Calculated properties

Crystal	Space group	System	Theory	Remark	Result
CaAuZn intermetallic	Imm2, #44	-	DFT-r2SCAN	-	field gradient Vzz (Au) 15.4 ×10²¹ V/m²; field gradient's asymmetry (Au) 0.10; quadrupole coupling size (Au) 204 MHz; highest NQR line (Au) 102 MHz
P-62m Pd2Si(10-10) on P-1 HfZrO4(101) [baddeleyite (-101)]	-	-	r²SCAN+rVV10	this method failed a lab check: work of separation	work of separation 1.40 J/m²
AuCsPSeS2	C2/m, #12	-	r²SCAN+rVV10	-	quadrupole coupling size (Au) 706 MHz; highest NQR line (Au) 354 MHz
Ba2RhZn intermetallic	P63/mmc, #194	-	r²SCAN+rVV10	-	energy of formation -0.33 eV/atom
CrIrO4 (chromium iridium oxide)	Cmmm, #65	-	r²SCAN+U	-	field gradient Vzz (Ir) -20.0 ×10²¹ V/m²; field gradient's asymmetry (Ir) 0.04
zirconium disilicide contact to AlGaAs2(001)	-	-	r²SCAN with HSE06 band edges	this method failed a lab check: a barrier's change between two contacts on one III–V crystal; this method failed a lab check: a barrier's change between two nitrides or other such compounds on Si or Ge	electron barrier 0.80 eV; hole barrier 0.94 eV
AgCrSe2 (silver chromium selenide)	R-3m, #166	-	r²SCAN + SOC	-	orbital moments (spins along c, Cr) 0.000 μB; orbital moments (spins along c, Se) 0.005 μB; orbital moments (spins along a, Cr) -0.006 μB
WPdPt2 intermetallic	P4/mmm, #123	-	DFT-r2SCAN	-	field gradient Vzz (W) 4.27 ×10²¹ V/m²
AgBiSnS3 (silver bismuth tin sulfide)	P21/m, #11	-	HSE06 + SOC	-	undoped Seebeck coefficient (600 K) -18 μV/K
BaSr7Ca4 intermetallic	Cm, #8	-	DFT-r2SCAN	-	resistivity times mean free path along worst axis 294 ×10⁻¹⁶ Ω m²; spin polarisation of current 16 %
Ag2MgCr2O8 (silver magnesium chromium oxide)	Amm2, #38	-	DFT-r2SCAN	-	rms displacement at 298 K (Ag, a) 0.138 Å; rms displacement at 298 K (Ag, b) 0.131 Å; rms displacement at 298 K (Ag, c) 0.121 Å; rms displacement at 298 K (Mg, a) 0.103 Å; rms displacement at 298 K (Mg, b) 0.190 Å; rms displacement at 298 K (Mg, c) 0.113 Å
HgLi2GeF8	C2/m, #12	-	DFT-r2SCAN	-	quadrupole coupling size (Hg) 360 MHz; highest NQR line (Hg) 196 MHz
AlGaIr2Ni2Ti2	P-4m2, #115	193Ir Mössbauer parameters	DFT-r2SCAN	-	quadrupole splitting (Ir) -1.41 mm/s; field gradient Vzz (Ir) -9.02 ×10²¹ V/m²; field gradient's asymmetry (Ir) 0.27
defect chalcopyrite CdAl2Te4	I-4	-	r²SCAN+rVV10 and r²SCAN	-	hole polaron mass 0.79 m_e
Y2RhAu	Amm2	-	DFT-r2SCAN	-	field gradient Vzz (Au) -18.3 ×10²¹ V/m²; field gradient's asymmetry (Au) 0.65; quadrupole coupling size (Au) 242 MHz; highest NQR line (Au) 129 MHz
Cu2AuGa2 intermetallic	C2/m, #12	197Au Mössbauer parameters	DFT-r2SCAN	-	quadrupole splitting (Au) 0.94 mm/s; field gradient Vzz (Au) 7.83 ×10²¹ V/m²; field gradient's asymmetry (Au) 0.92